* clean W(110), reaction Hf(NMe2)4 → C8H23HfN4* + H* (by C-H scission; Hf(NMe2)4 = tetrakis(dimethylamido)hafnium) at a full inhibitor layer of aniline (bound by aniline → C6H6N* + ½ H2; 2.0 per nm²), 1.48 nm² supercell: optB88-vdW//r2SCAN+rVV10 (remark: not checked against measurements; its electronic state is in doubt) activation barrier from the adsorbed state 0.67 eV
* Si(111) with one H bonded to every outermost Si atom, etch step (*Si)2SiF2 + F(g) → (*Si)SiF3 + *Si• (F• breaking the Si-Si back bond; once the site has reacted with 1 HF), 1.15 nm² surface cell: r2SCAN+rVV10 (remark: the path was followed in a higher electronic state) ZPVE correction to ΔE_rxn (product relative to separated reactants) 0.06 eV
* unsupported (010) nanosheet comprising 6 cationic layers of orthorhombic Pca21-ZrO2, c as the polar axis, 2 O removed from each side per 27 Å² cell, 2 F added for every O removed: LDA on r2SCAN+rVV10 geometries (remark: not checked against measurements; it may have no barrier to the lower form; only metastable) surface energy γ (mean of both faces, relative to the crystal and free HF and H2O at 0 K) -1.05 J/m^2, relative energy ΔE with the bulk m-phase (P21/c) and isolated HF and H2O at 0 K as reference states -253.9 meV per cation, surface reaction energy for HF on the bare film, per O swapped for 2 F with H2O eliminated (negative if downhill) -2.496 eV, magnitude of the vacuum-level step across the film 1.68 eV
* the reaction AlHF2* → AlHF* + F* on Al-terminated Al3Ta(110): r2SCAN+rVV10//rev-vdW-DF2 (remark: the same calculation in rev-vdW-DF2 missed its lab check; the top lies below the separated reactants or products) energy barrier for the surface reaction from the adsorbed initial state 0.78 eV, transition-state level on the energy profile, with the gas-phase reactant as zero -1.61 eV
* W at the coincidence heterointerface of Rh(111) on Si-terminated 3C-SiC(111), Rh-site substitutional solute 1.0 Å off the interface plane, 1 solute per 0.75 nm², 4:3 surface-cell ratio, 30° in-plane rotation, SiC under 0.7% and 0.7% strain: r²SCAN (remark: not checked against measurements; an idealized interface, with no sites tried inside the SiC) impurity segregation energy with respect to the substitutional position in bulk Rh (negative = attractive) 0.36 eV
* the aqueous cleavage of the Hf-O bond of Hf(OH)3-OTi(OH)3 (a cluster model of doped or mixed HfO2) by HF2⁻, 3 further explicit waters, etchant at 1 mol/L, a path on which the metal first binds the new group: PBE0-D3(BJ)/SMD//B3LYP-D4 (remark: this method missed its lab check; includes the metal's uptake of water; the metal may hold too few waters; forms with a further bridge, which can be much lower, were left out) ΔG(separated reactants → reactant complex) at 25 °C -21.4 kJ mol⁻¹, Gibbs free energy of the first intermediate (bond intact, new non-water ligand on the metal) relative to the separated reactants at 25 °C -77.2 kJ mol⁻¹, Gibbs free energy of TS2 (Hf–F bond formation) relative to the separated reactants at 25 °C -43.2 kJ mol⁻¹, Gibbs energy of the 2nd intermediate with respect to the infinitely separated reactants at 25 °C (bond retained, new group other than water coordinated to the metal) -107.6 kJ mol⁻¹, Gibbs free energy of TS3 (3 H transfers) relative to the separated reactants at 25 °C -51.3 kJ mol⁻¹, G_rel of intermediate 3 (bond intact, new non-H2O ligand on metal, zero at separated reactants, 25 °C) -85.5 kJ mol⁻¹
* hydroxylated monoclinic HfO2(-111), with 2.3 terminal OH and 2.3 bridging OH per nm², C atom (bonded to 3 H and N; one of 4 alike) of intact adsorbed SiMe2(NMe2)2, coverage 0.76 per nm²: r2SCAN ΔSCF on r2SCAN+rVV10 geometries (remark: its lab check passed, but had no case like this) C 1s BE (vs. E_vac of the adsorbate-free surface, one-point calibration to experiment) 290.55 eV
* dissociative attachment process e + GeCl3Br → Br + GeCl3⁻ in the gas phase: CCSD(T)//ωB97X-D3(BJ) (remark: not checked against measurements) thermochemical reaction threshold ΔE(0 K) -0.62 eV
* gaseous Rh(acac)3⁻, doublet, anion of: tris(acetylacetonato)rhodium: ωB97X-D3(BJ) zero point energy (ZPE) 9.207 eV
* rutile tin dioxide, N(O), charge 0, spin 1/2, about C2v symmetry, nucleus: O with 3 Sn at 2.06 to 2.07 Å, 2.93 Å from the atom with the most spin, mean of 4 alike, the lower in isotropic coupling's size of 2 such: r2SCAN on HSE06 geometries (remark: in a test radical the isotropic part was over 25% off the all-electron value) ¹⁷O A_iso -0.33 MHz, axial component of the ¹⁷O hyperfine tensor, (A∥ − A_iso)/2 -1.88 MHz
* gas-phase reaction Ta(NEt)H3 → Ta(NEt)H2 + H: ωB97M(2)//PBE0-D3(BJ) (remark: not checked against measurements) BDE at 298 K 337.7 kJ mol⁻¹
* C-type yttrium oxide, W(i): DD-RSH-CAM (remark: a lower state may be missing; spin-orbit coupling matters here, and is left out; less sure for a partly filled d or f shell; an unsure finite-size correction; a charge may not be stable; the host's gap may be too wide; this method missed its lab check) trap level E_t − E_v (+6/+5) 2.44 eV, trap depth E_c − E_t (+6/+5) 4.64 eV